First-principles data

compound & space group & case & theory & result \\
\hline
GaZn$_2$Sc$_3$ & P4/mmm & - & r2SCAN+SOC & DOS near E$_F$ (about ±0.2 eV) 0.700 states/eV per atom \\
CuZnSb$_2$ & Amm2 & - & DFT (PBEsol) & DOS near E$_F$ (about ±0.2 eV) 0.320 states/eV per atom; ⟨v$_F$⟩ 9.608 10⁵ m/s; Voigt–Reuss–Hill shear modulus 24.50 GPa; Hill-averaged Young's modulus 63.91 GPa; polarization-averaged intraband plasma energy 6.741 eV; ρ × λ (directional average) 12.42 10⁻¹⁶ Ω m² \\
ScBaGeF & P4/nmm & same cell size and shape as BaAlGeF & DFT-LDA & DOS near E$_F$ (about ±0.2 eV) 0.495 states/eV per atom \\
AlZnTi$_4$N$_2$ & P$\bar{6}$m2 & - & r2SCAN meta-GGA & DOS near E$_F$ (about ±0.2 eV) 0.406 states/eV per atom \\
rock-salt indium mononitride & - & uniaxial [110] strain of +3% & MS-B86bl & DOS near E$_F$ (about ±0.2 eV) 0.060 states/eV per atom; ΔE vs. the undeformed cell 8.136 meV/atom; uniaxial stress (tension positive) 7.172 GPa \\
AgIr$_2$Ru$_3$ & P3m1 & - & LDA+SOC & DOS near E$_F$ (about ±0.2 eV) 0.966 states/eV per atom \\
La6As3P & Cm & +1.5% uniaxial strain along [100], other dimensions held & DFT (PBEsol) & DOS near E$_F$ (about ±0.2 eV) 0.901 states/eV per atom; ΔE vs. the undeformed cell 1.280 meV/atom; uniaxial stress (tension positive) 0.799 GPa \\
Sb3S2 & R-3m & - & r2SCAN meta-GGA & DOS near E$_F$ (about ±0.2 eV) 0.547 states/eV per atom \\
Al$_4$CuIr$_3$ & P4/mmm & - & MS-B86bl & DOS near E$_F$ (about ±0.2 eV) 0.324 states/eV per atom \\
GaAgPtPd & I4/mmm & (001) biaxial strain, ε = +2% & HSE06 hybrid DFT & DOS near E$_F$ (about ±0.2 eV) 0.229 states/eV per atom; ΔE vs. the undeformed cell 5.237 meV/atom; direction-averaged in-plane stress σ$_{ip}$ (positive for tension) 2.904 GPa \\
2H-tantalum disulphide & - & uniaxial [11$\bar{2}$0] strain of +1.5% & BEEF-vdW & DOS near E$_F$ (about ±0.2 eV) 0.821 states/eV per atom; ΔE vs. the undeformed cell 2.154 meV/atom; uniaxial stress (tension positive) 2.237 GPa \\
Ti$_2$SiGe$_3$ & Amm2 & - & r2SCAN meta-GGA & DOS near E$_F$ (about ±0.2 eV) 0.799 states/eV per atom; polarization-averaged intraband plasma energy 5.704 eV; ρ × λ (directional average) 8.208 10⁻¹⁶ Ω m² \\
SnInPd & Ima2 & - & r2SCAN+rVV10 & DOS near E$_F$ (about ±0.2 eV) 0.328 states/eV per atom \\
W$_2$NbC$_2$N & Amm2 & - & r2SCAN meta-GGA & DOS near E$_F$ (about ±0.2 eV) 0.118 states/eV per atom; Voigt–Reuss–Hill shear modulus 263.9 GPa; Hill-averaged Young's modulus 640.8 GPa; Voigt-Reuss-Hill Poisson ratio ν$_{VRH}$ 0.214; longitudinal wave speed c$_L$ in a polycrystal 7.461 km s⁻¹; transverse elastic wave velocity in the polycrystal 4.501 km s⁻¹ \\
SnPdS$_2$ & R$\bar{3}$m & - & DFT-LDA & DOS near E$_F$ (about ±0.2 eV) 0.570 states/eV per atom; ⟨v$_F$⟩ 6.407 10⁵ m/s \\
V2CuGa & P4/mmm & - & r2SCAN meta-GGA & DOS near E$_F$ (about ±0.2 eV) 0.803 states/eV per atom; ⟨v$_F$⟩ 3.416 10⁵ m/s; polarization-averaged intraband plasma energy 5.101 eV; unscreened plasma energy in the basal plane 5.619 eV; intraband plasma energy for polarisation parallel to the c axis 3.862 eV; ρ × λ (directional average) 8.106 10⁻¹⁶ Ω m² \\